Simulation summary

YAg4Si2 (Cmmm) by r2SCAN → 11 component of the elastic stiffness tensor in Voigt notation 152 GPa, 12 component of the elastic stiffness tensor in Voigt notation 85.8 GPa, 13 component of the elastic stiffness tensor in Voigt notation 73.8 GPa, 22 component of the elastic stiffness tensor in Voigt notation 142 GPa, 23 component of the elastic stiffness tensor in Voigt notation 87.9 GPa, 33 component of the elastic stiffness tensor in Voigt notation 151 GPa
Ba2MgPt4Ga3 (P-4m2) by r2SCAN → Drude plasma energy ħΩ_p 4.47 eV, Fermi velocity v_F (rms) 6.03 ×10⁵ m/s, interconnect figure of merit ρλ 15.5 ×10⁻¹⁶ Ω m², smallest intraband plasma frequency 3.59 eV, plasma frequency along the direction where it is highest 4.86 eV, resistivity–mean free path product along the best axis 12.9 ×10⁻¹⁶ Ω m²
Nd2PmIn3Te6 (C2/m) by r2SCAN+rVV10 → V/N 35 Å^3/atom
bixbyite Dy2O3 by r2SCAN shifted to the HSE06 gap (remark: 4f levels left out) → static refractive index n(0) 1.90, optical dielectric constant 3.62, refractive index at 589 nm 1.93, V_d 45, direct absorption onset at α = 1 μm⁻¹ 5.53 eV, theoretical E_onset − E_g 0.04 eV [observed: refractive index 1.974 (C, at 589 nm); Dy2O3 (Ia-3): electronic permittivity 3.42 (optical region, evaporated thin film)]
Zr2Rh5Sn (Pbam) by r2SCAN → minimum Rh–Sn interatomic distance 2.68 Å, minimum Zr–Rh interatomic distance 2.70 Å
CaLaIn2 (P4/mmm) by r2SCAN → average Bader volume per Ca atom 16.0 Å³, average Bader volume per La atom 26.2 Å³, average Bader volume per In atom 39.0 Å³
CaLaMnNbO6 (Pc) by r2SCAN+U → V/N 14 Å^3/atom
LiLaNiSn (F-43m) by r2SCAN → mean atoms-in-molecules (AIM) charge on Li 0.84 e, mean atoms-in-molecules (AIM) charge on La 1.15 e, mean atoms-in-molecules (AIM) charge on Ni -0.83 e, mean atoms-in-molecules (AIM) charge on Sn -1.17 e
Ag3Te2Cl2 (C2/m) by r2SCAN+rVV10 → minimum Ag–Cl interatomic distance 2.68 Å, Te–Te nearest-neighbor distance 2.72 Å
Sr2Pd4P3 (I-4m2) by r2SCAN → orbital-resolved DOS at E_F for Sr 4d (eV⁻¹ per Sr atom) 0.21, orbital-resolved DOS at E_F for Pd 4d (eV⁻¹ per Pd atom) 0.30, orbital-resolved DOS at E_F for P 3p (eV⁻¹ per P atom) 0.42
K9Y3Si12O32F2 (P-1) by r2SCAN → 11 component of the elastic stiffness tensor in Voigt notation 112 GPa, 12 component of the elastic stiffness tensor in Voigt notation 29.1 GPa, 13 component of the elastic stiffness tensor in Voigt notation 32.7 GPa, 22 component of the elastic stiffness tensor in Voigt notation 108 GPa, 23 component of the elastic stiffness tensor in Voigt notation 42.8 GPa, 33 component of the elastic stiffness tensor in Voigt notation 111 GPa
Sc8MnGa2 (Immm) by r2SCAN → Ga quadrupolar coupling constant C_Q (absolute value) 16.6 MHz, frequency of the uppermost Ga NQR line 9.37 MHz
Tl3Cu3V2S8 (C2) by r2SCAN → density-of-states mass of conduction electrons 7.6 mₑ, 300 K effective density of conduction-band states N_C 5.3e+20 per cm³, CB1–CB2 separation 0.01 eV, hole mass 1.9 mₑ, hole density-of-states effective mass 3.5 mₑ, effective valence band density of states (300 K) 1.7e+20 per cm³
Hf3Ni2Au3 (P-62m) by r2SCAN → Ni quadrupolar coupling constant C_Q (absolute value) 19.5 MHz, frequency of the uppermost Ni NQR line 9.76 MHz
La2Rh3 (Cmce) by r2SCAN → absorptive part ε_2 of the interband dielectric function averaged from 800 to 2500 nm 39
SrSc2(SeO3)4 (P-1) by r2SCAN shifted to the HSE06 gap → static refractive index n(0) 1.83, optical dielectric constant 3.36, refractive index at 589 nm 1.86, birefringence Δn at long wavelengths 0.123, birefringence at 589 nm 0.132, V_d 38